the reaction Mo(CH2CHCH2)Cp(CO)2* + O* → Mo(CH2CHCH)Cp(CO)2* + OH* on Mo(110) precovered with 9.1 O per nm² (in-plane cell area 1.75 nm²) was studied in RPBE//rev-vdW-DF2 (remark: the layer rearranges into a higher form than its reference, and a lower one may exist; the clean surface's cell may differ in width; it binds differently on the clean surface), where its ΔΔE_TS (covered − clean, each vs. gas phase) equals 2.84 eV.
Within RPBE//rev-vdW-DF2, the reaction Ru(EtCp)(dmpd)* → Ru(dmpd)* + (EtCp)* on Ru(10-15) precovered with 11.8 H per nm² (1.69 nm² cell, dmpd: 2,4-dimethylpentadienyl) (remark: the barrier may be far too high, as the path may not begin at the reactant's lowest pose; DFT didn't follow the whole path; the clean surface's value is doubtful) is found to have a ΔΔE_TS (covered − clean, each vs. gas phase) of 3.12 eV.
Within rev-vdW-DF2, the reaction Ir(EtCp)(cod)* → Ir(cyclo[C(CHCH3)CHCHCHCH])(cod)* + H* on Ir(211) precovered with 7.7 NH per nm² (1.82 nm² cell, cod: 1,5-cyclooctadiene) (remark: this method missed its lab check on clean surfaces' barriers; the clean surface was searched harder than the layer; it binds differently on the clean surface) is found to have a ΔΔE_TS (covered − clean, each vs. gas phase) of 4.04 eV.
Within RPBE//rev-vdW-DF2, the formation of SiH3SiH2SiH2* and H* from Si3H8* on the Co/Si-terminated CoSi(100) slab with PF3 preadsorbed at a surface density of 4.3 nm⁻² (in-plane cell area 1.17 nm²) (remark: the clean surface's value is doubtful) is found to have a ΔΔE_TS (covered − clean, each vs. gas phase) of 2.20 eV.